Computed values

With LDA, we obtain for Ba1 Mg1 O4 [C2] (remark: doubtful) an orientationally averaged effective hole mass (harmonic average) of 2.474 mₑ.

Calculations on chalcopyrite ZnSnP2 [I-42d] with GGA-PBEsol yield an orientationally averaged effective hole mass (harmonic average) of 0.145 mₑ.

With SCAN, we obtain for Mo1 N4 W1 [P6̄m2] (superlattice period 1 + 1) an orientationally averaged effective hole mass (harmonic average) of 0.412 mₑ.

Calculations on NiPtO4 [P-3m1] (3 + 3 superlattice) with rVV10 (remark: doubtful: the gap is so narrow that the bands may be inverted) yield an orientationally averaged effective hole mass (harmonic average) of 2.333 mₑ.

Calculations on Al2 Cu1 Li1 S2 Se2 [C2] (superlattice period 1 + 1) with GGA-PBEsol yield an orientationally averaged effective hole mass (harmonic average) of 0.676 mₑ.

Calculations on CdSiAsP [P-4] (2 + 2 superlattice) with vdW-DF-C09 yield an orientationally averaged effective hole mass (harmonic average) of 0.211 mₑ.

Calculations on Ag1 Cu2 Na1 S6 Zr2 [C2/m] (superlattice period 2 + 2) with r²SCAN (remark: doubtful) yield an orientationally averaged effective hole mass (harmonic average) of 0.626 mₑ.

With LDA, we obtain for Cd1 N3 Ta1 Zn1 [Cm] (superlattice period 1 + 1) an orientationally averaged effective hole mass (harmonic average) of 1.255 mₑ.

Calculations on H1 Rb1 Te1 [P2₁/m] with HSE06 yield an orientationally averaged effective hole mass (harmonic average) of 0.787 mₑ.

Calculations on cubic perovskite LaAlO₃ with LDA (remark: doubtful) yield an orientationally averaged effective hole mass (harmonic average) of 0.894 mₑ.

Measurements on Cd1 P2 Si1 (I-42d) find a hole mass of 0.7 m_e (chalcopyrite). With LMBJ, we obtain for Cd1 P2 Si1 [I4̄2d] an orientationally averaged effective hole mass (harmonic average) of 0.398 mₑ.

With TASK, we obtain for Ag1 Cu1 S4 Sc2 [I4̄] (superlattice period 1 + 1) (remark: doubtful) an orientationally averaged effective hole mass (harmonic average) of 1.933 mₑ.

Calculations on Cl1 I1 O4 Pb1 Sb2 Sn1 [Cm] (superlattice period 2 + 2) with LDA yield an orientationally averaged effective hole mass (harmonic average) of 1.184 mₑ.

Calculations on Rb2Zn2AsP [P-3m1] (2 + 2 superlattice) with HSE06 yield an orientationally averaged effective hole mass (harmonic average) of 0.183 mₑ.

Calculations on Ba2MoWO8 [I-4] (1 + 1 superlattice) with TASK (remark: doubtful) yield an orientationally averaged effective hole mass (harmonic average) of 3.446 mₑ.

In experiments on GaP (F-43m), the hole mass is 0.5 m_e (298 K). Calculations on wurtzite GaP [P63mc] with r²SCAN yield an orientationally averaged effective hole mass (harmonic average) of 0.284 mₑ.

With TASK, we obtain for As2 Ga3 In3 P4 [C222] (superlattice period 1 + 1) an orientationally averaged effective hole mass (harmonic average) of 0.203 mₑ.

With GGA-PBEsol, we obtain for F1 Sc1 Se1 [P4/nmm] an orientationally averaged effective hole mass (harmonic average) of 0.432 mₑ.

Calculations on LaGaTe2 [Pmn21] with LDA+SOC yield an orientationally averaged effective hole mass (harmonic average) of 0.405 mₑ.

Calculations on Al1 Ga1 N2 [P3m1] (superlattice period 1 + 1) with r²SCAN (remark: doubtful: two programs disagree under PBEsol) yield an orientationally averaged effective hole mass (harmonic average) of 0.695 mₑ.

With rVV10, we obtain for As1 O6 Sb1 U1 [C2/m] (superlattice period 2 + 2) an orientationally averaged effective hole mass (harmonic average) of 1.772 mₑ.

Calculations on Pb4 S1 Se1 Te2 [R3̄m] with r²SCAN (remark: doubtful) yield an orientationally averaged effective hole mass (harmonic average) of 0.136 mₑ.

With r²SCAN, we obtain for Bi1 Cs2 S4 Sb1 [R3m] (superlattice period 2 + 2) an orientationally averaged effective hole mass (harmonic average) of 1.913 mₑ.

Calculations on Ba1 Mg2 O8 Sr1 [C2] (superlattice period 1 + 1) with TASK (remark: doubtful) yield an orientationally averaged effective hole mass (harmonic average) of 2.383 mₑ.